Calculated properties

formula, symmetry, functional, result
cubic Sc12Co6Zn, "Im-3, No. 204", r²SCAN, Sc 3d partial density of states at the Fermi level per eV per Sc atom 0.88; Co 3d partial density of states at the Fermi level per eV per Co atom 0.56; Zn 3d partial density of states at the Fermi level per eV per Zn atom 0.006
La4PNS2, P2/m, r²SCAN, La 5d partial density of states at the Fermi level per eV per La atom 0.52; La 4f partial density of states at the Fermi level per eV per La atom 0.083; P 3p partial density of states at the Fermi level per eV per P atom 0.070; N 2p partial density of states at the Fermi level per eV per N atom 0.042; S 3p partial density of states at the Fermi level per eV per S atom 0.054
tetragonal Ta4Ir, "I4/m, No. 87", r²SCAN, Ta 5d partial density of states at the Fermi level per eV per Ta atom 0.48; Ir 5d partial density of states at the Fermi level per eV per Ir atom 0.33
C14 CaAl2, "P6_3/mmc, No. 194", r²SCAN, Ca 3d partial density of states at the Fermi level per eV per Ca atom 0.41; Al 3p partial density of states at the Fermi level per eV per Al atom 0.34
cubic Sc3SeS3, "I4_132, No. 214", r²SCAN, Sc 3d partial density of states at the Fermi level per eV per Sc atom 0.76; Se 4p partial density of states at the Fermi level per eV per Se atom 0.044; S 3p partial density of states at the Fermi level per eV per S atom 0.067
cubic Y6ScSe8, "Fm-3m, No. 225", r²SCAN+rVV10, Y 4d partial density of states at the Fermi level per eV per Y atom 0.62; Sc 3d partial density of states at the Fermi level per eV per Sc atom 1.33; Se 4p partial density of states at the Fermi level per eV per Se atom 0.067
Mg6PdIn, P4/mmm, r²SCAN, Pd 4d partial density of states at the Fermi level per eV per Pd atom 0.093; In 5s partial density of states at the Fermi level per eV per In atom 0.056; In 5p partial density of states at the Fermi level per eV per In atom 0.60
hexagonal Ba3SrCa5, "P6_3/mcm, No. 193", r²SCAN, Ba 5d partial density of states at the Fermi level per eV per Ba atom 0.89; Sr 4d partial density of states at the Fermi level per eV per Sr atom 0.59; Ca 3d partial density of states at the Fermi level per eV per Ca atom 0.40
cubic V3AuC, "Pm-3m, No. 221", r²SCAN, V 3d partial density of states at the Fermi level per eV per V atom 0.46; Au 5d partial density of states at the Fermi level per eV per Au atom 0.063; C 2p partial density of states at the Fermi level per eV per C atom 0.017
Hf6As2S, C2/m, r²SCAN, Hf 5d partial density of states at the Fermi level per eV per Hf atom 0.82; As 4s partial density of states at the Fermi level per eV per As atom 0.020; As 4p partial density of states at the Fermi level per eV per As atom 0.093; S 3p partial density of states at the Fermi level per eV per S atom 0.060
tetragonal La2ZnN2, "I4/mmm, No. 139", r²SCAN, La 5d partial density of states at the Fermi level per eV per La atom 0.45; La 4f partial density of states at the Fermi level per eV per La atom 0.078; Zn 3d partial density of states at the Fermi level per eV per Zn atom 0.019; N 2p partial density of states at the Fermi level per eV per N atom 0.11
RuRhPt2, R3m, r²SCAN, Ru 4d partial density of states at the Fermi level per eV per Ru atom 1.27; Rh 4d partial density of states at the Fermi level per eV per Rh atom 1.12; Pt 5d partial density of states at the Fermi level per eV per Pt atom 0.97